Calculated properties

At the HSE06 level, Mn2TiWO6 (No. 1) shows a largest local moment of 4.14 μ_B, a saturation magnetization of 0.00 T and a lowest energy among non-FM spin configurations, referenced to FM of -44 meV per magnetic atom. At the r2SCAN level, Re3OsN (No. 25) shows a mean atomic volume of 12.6 Å^3/atom. At the r²SCAN, by a search for non-collinear orders level, LiCuMnSe2 (No. 156) shows a net magnetic moment (non-collinear calculation) of 0.00 μB per formula unit. At the HSE06 level, SnNbO3F (No. 14) shows a calculated energy gap of 2.84 eV. At the r2SCAN level, W2Be2C3 (No. 194) shows a bulk modulus B of 326 GPa. According to r2SCAN, Cu4MgO5 (No. 87) has a largest local moment of 0.56 μ_B, a saturation magnetization of 0.00 T and a lowest energy among non-FM spin configurations, referenced to FM of -92 meV per magnetic atom. According to r2SCAN, CdZn2S3 (Cc) has a magnetization M of 0.00 Bohr magnetons per atom. According to r²SCAN+rVV10, Ca3GeS (No. 63) has a magnetization M of 0.00 Bohr magnetons per atom. At the r2SCAN level, TbZrVO6 (No. 129) (remark: 4f moments left out) shows a magnetization M of 0.00 Bohr magnetons per atom. At the r²SCAN+rVV10 level, AgMnVSe4 (No. 74) shows a mass density of 5.81 g/cc, a signed distance to the hull of all other phases (positive above) of 15 meV per atom, a cohesive energy per atom of 3.87 eV/atom and a DOS(EF) of 0.32 per eV per atom. At the r2SCAN level, Mn2Cu (No. 71) shows a formation enthalpy of -0.03 eV/atom. According to r2SCAN, the (100) surface of Mn22GaB6 (F-43m) has an E_surf of 2.13 J m⁻². At the r2SCAN level, Ba3ScRhBi4 (Amm2) (no spin) shows a mean atomic volume of 34.2 Å^3/atom. At the r²SCAN+rVV10 level, MgBeSe2 (No. 129) shows a formation enthalpy of -0.89 eV/atom. Experiment gives TeO3 (R-3c) a formation enthalpy of -348 kJ/mol (298 K). According to r2SCAN, tellurium trioxide (TeO3) (No. 191) (non-spin-polarized) has a formation enthalpy of -0.83 eV/atom. At the r2SCAN level, BaLaNbO5 (P212121) shows a formation enthalpy of -3.33 eV/atom.